V3Rh5 (Amm2) was studied in r2SCAN, where its plasma frequency anisotropy ω_p,mid/ω_p,max along the principal axes equals 0.88, its fraction of incident solar radiation absorbed by a flat surface equals 31 %, its visible light transmission (VLT) at 10 nm film thickness equals 8 %, its plasmonic figure of merit −ε′/ε″ at 633 nm equals 0.08, its spectral reflectance at 633 nm equals 70 % and its polarization-dependent reflectance difference (633 nm) equals 2 points.

Within r2SCAN, Lu3Th (P63/mmc) is found to have a plasma frequency anisotropy ω_p,mid/ω_p,max along the principal axes of 0.82, a fraction of incident solar radiation absorbed by a flat surface of 38 %, a visible light transmission (VLT) at 10 nm film thickness of 21.2 %, a plasmonic figure of merit −ε′/ε″ at 555 nm of 0.17, a spectral reflectance at 555 nm of 58 % and a polarization-dependent reflectance difference (555 nm) of 0 points.

Within r2SCAN, Mn6Fe7 (I4/mmm) is found to have a plasma frequency anisotropy ω_p,mid/ω_p,max along the principal axes of 1, a fraction of incident solar radiation absorbed by a flat surface of 38 %, a visible light transmission (VLT) at 10 nm film thickness of 19 %, a plasmonic figure of merit −ε′/ε″ at 633 nm of 0.11, a spectral reflectance at 633 nm of 59 % and a polarization-dependent reflectance difference (633 nm) of 0 points.

Within r2SCAN, D019 trititanium aluminide is found to have a plasma frequency anisotropy ω_p,mid/ω_p,max along the principal axes of 0.54, a fraction of incident solar radiation absorbed by a flat surface of 41 %, a visible light transmission (VLT) at 200 nm film thickness of 0.00 %, a plasmonic figure of merit −ε′/ε″ at 555 nm of 0.06, a spectral reflectance at 555 nm of 56 % and a polarization-dependent reflectance difference (555 nm) of 3 points.

HfNiBi (F-43m) was studied in r2SCAN, where its plasma frequency anisotropy ω_p,mid/ω_p,max along the principal axes equals 1, its fraction of incident solar radiation absorbed by a flat surface equals 53 %, its visible light transmission (VLT) at 200 nm film thickness equals 0.00 %, its plasmonic figure of merit −ε′/ε″ at 555 nm equals 0.00, its spectral reflectance at 555 nm equals 42 % and its polarization-dependent reflectance difference (555 nm) equals 0 points.

Within r2SCAN, Ti2Re (P-3m1) is found to have a plasma frequency anisotropy ω_p,mid/ω_p,max along the principal axes of 0.62, a fraction of incident solar radiation absorbed by a flat surface of 41 %, a visible light transmission (VLT) at 200 nm film thickness of 0.00 %, a plasmonic figure of merit −ε′/ε″ at 555 nm of 0.00, a spectral reflectance at 555 nm of 54 % and a polarization-dependent reflectance difference (555 nm) of 6 points.

Within r2SCAN, Ti6In2O (C2/m) is found to have a plasma frequency anisotropy ω_p,mid/ω_p,max along the principal axes of 0.78, a fraction of incident solar radiation absorbed by a flat surface of 46 %, a visible light transmission (VLT) at 200 nm film thickness of 0.00 %, a plasmonic figure of merit −ε′/ε″ at 555 nm of 0.00, a spectral reflectance at 555 nm of 51 % and a polarization-dependent reflectance difference (555 nm) of 4 points.

Within r2SCAN, La2GeSi2 (Cmcm) is found to have a plasma frequency anisotropy ω_p,mid/ω_p,max along the principal axes of 0.97, a fraction of incident solar radiation absorbed by a flat surface of 45 %, a visible light transmission (VLT) at 10 nm film thickness of 26 %, a plasmonic figure of merit −ε′/ε″ at 800 nm of 0.00, a spectral reflectance at 800 nm of 55 % and a polarization-dependent reflectance difference (800 nm) of 3 points.

Sc2TiIr5B2 (P4/mbm) was studied in r2SCAN, where its plasma frequency anisotropy ω_p,mid/ω_p,max along the principal axes equals 0.15, its fraction of incident solar radiation absorbed by a flat surface equals 47 %, its visible light transmission (VLT) at 10 nm film thickness equals 19 %, its plasmonic figure of merit −ε′/ε″ at 633 nm equals 0.00, its spectral reflectance at 633 nm equals 51 % and its polarization-dependent reflectance difference (633 nm) equals 3 points.

Within r2SCAN, TmFe5B2 (Immm) is found to have a plasma frequency anisotropy ω_p,mid/ω_p,max along the principal axes of 0.98, a fraction of incident solar radiation absorbed by a flat surface of 41 %, a visible light transmission (VLT) at 200 nm film thickness of 0.00 %, a plasmonic figure of merit −ε′/ε″ at 555 nm of 0.05, a spectral reflectance at 555 nm of 56 % and a polarization-dependent reflectance difference (555 nm) of 3 points.

V5Ge3 (I4/mcm) was studied in r2SCAN, where its plasma frequency anisotropy ω_p,mid/ω_p,max along the principal axes equals 1, its fraction of incident solar radiation absorbed by a flat surface equals 43 %, its visible light transmission (VLT) at 10 nm film thickness equals 21 %, its plasmonic figure of merit −ε′/ε″ at 250 nm equals 0.00, its spectral reflectance at 250 nm equals 41 % and its polarization-dependent reflectance difference (250 nm) equals 1 points.

ErFe2Al (P63/mmc) was studied in r2SCAN, where its plasma frequency anisotropy ω_p,mid/ω_p,max along the principal axes equals 1, its fraction of incident solar radiation absorbed by a flat surface equals 40 %, its visible light transmission (VLT) at 10 nm film thickness equals 27 %, its plasmonic figure of merit −ε′/ε″ at 633 nm equals 0.27, its spectral reflectance at 633 nm equals 59 % and its polarization-dependent reflectance difference (633 nm) equals 18 points.

Within r2SCAN, Pd5Se (C2/m) is found to have a plasma frequency anisotropy ω_p,mid/ω_p,max along the principal axes of 0.97, a fraction of incident solar radiation absorbed by a flat surface of 36 %, a visible light transmission (VLT) at 10 nm film thickness of 23 %, a plasmonic figure of merit −ε′/ε″ at 633 nm of 0.38, a spectral reflectance at 633 nm of 63 % and a polarization-dependent reflectance difference (633 nm) of 4 points.

Ta5W (C2/m) was studied in r2SCAN+rVV10, where its plasma frequency anisotropy ω_p,mid/ω_p,max along the principal axes equals 0.95, its fraction of incident solar radiation absorbed by a flat surface equals 34 %, its visible light transmission (VLT) at 10 nm film thickness equals 33 %, its plasmonic figure of merit −ε′/ε″ at 1064 nm equals 2.66, its spectral reflectance at 1064 nm equals 90 % and its polarization-dependent reflectance difference (1064 nm) equals 2 points.

Within r2SCAN, TiNb3C4 (Cmmm) is found to have a plasma frequency anisotropy ω_p,mid/ω_p,max along the principal axes of 0.99, a fraction of incident solar radiation absorbed by a flat surface of 43 %, a visible light transmission (VLT) at 200 nm film thickness of 0.00 %, a plasmonic figure of merit −ε′/ε″ at 555 nm of 0.00, a spectral reflectance at 555 nm of 36 % and a polarization-dependent reflectance difference (555 nm) of 0 points.

Within r2SCAN, body-centered tetragonal tin (I4/mmm) is found to have a plasma frequency anisotropy ω_p,mid/ω_p,max along the principal axes of 1, a fraction of incident solar radiation absorbed by a flat surface of 13 %, a visible light transmission (VLT) at 200 nm film thickness of 0.00 %, a plasmonic figure of merit −ε′/ε″ at 555 nm of 1.85, a spectral reflectance at 555 nm of 87 % and a polarization-dependent reflectance difference (555 nm) of 3 points.

Within r2SCAN+rVV10, Sr5Si2Bi (I4/mcm) (remark: only rough, in a semimetal) is found to have a plasma frequency anisotropy ω_p,mid/ω_p,max along the principal axes of 1.

Fe3P (Fm-3m) was studied in r2SCAN, where its plasma frequency anisotropy ω_p,mid/ω_p,max along the principal axes equals 1, its fraction of incident solar radiation absorbed by a flat surface equals 42 %, its visible light transmission (VLT) at 200 nm film thickness equals 0.00 %, its plasmonic figure of merit −ε′/ε″ at 555 nm equals 0.36, its spectral reflectance at 555 nm equals 69 % and its polarization-dependent reflectance difference (555 nm) equals 0 points.

Within r2SCAN, Nb3Zn3N (Fd-3m) is found to have a plasma frequency anisotropy ω_p,mid/ω_p,max along the principal axes of 1, a fraction of incident solar radiation absorbed by a flat surface of 45 %, a visible light transmission (VLT) at 10 nm film thickness of 22 %, a plasmonic figure of merit −ε′/ε″ at 633 nm of 0.00, a spectral reflectance at 633 nm of 52 % and a polarization-dependent reflectance difference (633 nm) of 0 points.

Within r2SCAN, Th2GeSi (Pmc21) is found to have a plasma frequency anisotropy ω_p,mid/ω_p,max along the principal axes of 0.95, a fraction of incident solar radiation absorbed by a flat surface of 42 %, a visible light transmission (VLT) at 10 nm film thickness of 22 %, a plasmonic figure of merit −ε′/ε″ at 633 nm of 0.00, a spectral reflectance at 633 nm of 56 % and a polarization-dependent reflectance difference (633 nm) of 5 points.

Within r2SCAN, Zr5S7 (P-1) is found to have a plasma frequency anisotropy ω_p,mid/ω_p,max along the principal axes of 0.81, a fraction of incident solar radiation absorbed by a flat surface of 43 %, a visible light transmission (VLT) at 10 nm film thickness of 63 %, a plasmonic figure of merit −ε′/ε″ at 633 nm of 1.08, a spectral reflectance at 633 nm of 64 % and a polarization-dependent reflectance difference (633 nm) of 9 points.

Within r2SCAN, Th3In (Pm-3m) is found to have a plasma frequency anisotropy ω_p,mid/ω_p,max along the principal axes of 1, a fraction of incident solar radiation absorbed by a flat surface of 28 %, a visible light transmission (VLT) at 10 nm film thickness of 12 %, a plasmonic figure of merit −ε′/ε″ at 532 nm of 0.67, a spectral reflectance at 532 nm of 71 % and a polarization-dependent reflectance difference (532 nm) of 0 points.

Within r2SCAN+rVV10, AuCu3-type ThSn3 (Pm-3m) is found to have a plasma frequency anisotropy ω_p,mid/ω_p,max along the principal axes of 1, a fraction of incident solar radiation absorbed by a flat surface of 27 %, a visible light transmission (VLT) at 10 nm film thickness of 17 %, a plasmonic figure of merit −ε′/ε″ at 633 nm of 0.25, a spectral reflectance at 633 nm of 64 % and a polarization-dependent reflectance difference (633 nm) of 0 points.

Mn2Fe3Ge (I41/amd) was studied in r2SCAN, where its plasma frequency anisotropy ω_p,mid/ω_p,max along the principal axes equals 1, its fraction of incident solar radiation absorbed by a flat surface equals 41 %, its visible light transmission (VLT) at 200 nm film thickness equals 0.00 %, its plasmonic figure of merit −ε′/ε″ at 555 nm equals 0.19, its spectral reflectance at 555 nm equals 55 % and its polarization-dependent reflectance difference (555 nm) equals 0 points.

Within r2SCAN, MnNi6Ge (P4/mmm) is found to have a plasma frequency anisotropy ω_p,mid/ω_p,max along the principal axes of 0.99, a fraction of incident solar radiation absorbed by a flat surface of 36 %, a visible light transmission (VLT) at 10 nm film thickness of 17.5 %, a plasmonic figure of merit −ε′/ε″ at 555 nm of 0.46, a spectral reflectance at 555 nm of 66 % and a polarization-dependent reflectance difference (555 nm) of 0 points.

Within r2SCAN, CaRuGe (P4/nmm) is found to have a plasma frequency anisotropy ω_p,mid/ω_p,max along the principal axes of 1, a fraction of incident solar radiation absorbed by a flat surface of 52 %, a visible light transmission (VLT) at 200 nm film thickness of 0.00 %, a plasmonic figure of merit −ε′/ε″ at 555 nm of 0.00, a spectral reflectance at 555 nm of 45 % and a polarization-dependent reflectance difference (555 nm) of 14 points.

Within r2SCAN+rVV10, Hg5TeS4 (P3m1) (remark: only rough, in a semimetal) is found to have a plasma frequency anisotropy ω_p,mid/ω_p,max along the principal axes of 1.

Fe4Pt (I4/m) was studied in r2SCAN, where its plasma frequency anisotropy ω_p,mid/ω_p,max along the principal axes equals 1, its fraction of incident solar radiation absorbed by a flat surface equals 35 %, its visible light transmission (VLT) at 10 nm film thickness equals 25 %, its plasmonic figure of merit −ε′/ε″ at 300 nm equals 0.522, its spectral reflectance at 300 nm equals 56 % and its polarization-dependent reflectance difference (300 nm) equals 1 points.

Within r2SCAN+rVV10, Ru5Ir (P-62m) is found to have a plasma frequency anisotropy ω_p,mid/ω_p,max along the principal axes of 0.87, a fraction of incident solar radiation absorbed by a flat surface of 28 %, a visible light transmission (VLT) at 10 nm film thickness of 6 %, a plasmonic figure of merit −ε′/ε″ at 1064 nm of 0.66, a spectral reflectance at 1064 nm of 71 % and a polarization-dependent reflectance difference (1064 nm) of 21 points.

Within r2SCAN, BiIrO4 (P21/c) is found to have a plasma frequency anisotropy ω_p,mid/ω_p,max along the principal axes of 0.68, a fraction of incident solar radiation absorbed by a flat surface of 62 %, a visible light transmission (VLT) at 10 nm film thickness of 71 %, a plasmonic figure of merit −ε′/ε″ at 633 nm of 0.00, a spectral reflectance at 633 nm of 18 % and a polarization-dependent reflectance difference (633 nm) of 9 points.

BaMgIn3 (I-4m2) was studied in r2SCAN, where its plasma frequency anisotropy ω_p,mid/ω_p,max along the principal axes equals 1, its fraction of incident solar radiation absorbed by a flat surface equals 43 %, its visible light transmission (VLT) at 10 nm film thickness equals 20 %, its plasmonic figure of merit −ε′/ε″ at 633 nm equals 0.01, its spectral reflectance at 633 nm equals 57 % and its polarization-dependent reflectance difference (633 nm) equals 6 points.

Ca6Zn2In (Immm) was studied in r2SCAN+rVV10, where its plasma frequency anisotropy ω_p,mid/ω_p,max along the principal axes equals 0.87, its fraction of incident solar radiation absorbed by a flat surface equals 36 %, its visible light transmission (VLT) at 10 nm film thickness equals 42 %, its plasmonic figure of merit −ε′/ε″ at 633 nm equals 0.84, its spectral reflectance at 633 nm equals 65 % and its polarization-dependent reflectance difference (633 nm) equals 2 points.